Simulation summary

| Compound | Method | Shortest bond from adsorbate C to surface Mo [Å] | Shortest bond from adsorbate H to surface Mo [Å] | C-H bond length within the adsorbate [Å] | Longest C-C bond length within the adsorbate [Å] |
|---|---|---|---|---|---|
| c-C(CH)CHCHCHCHCH/Mo(110) | rev-vdW-DF2 | 2.13 | 2.10 | 1.15 | 1.48 |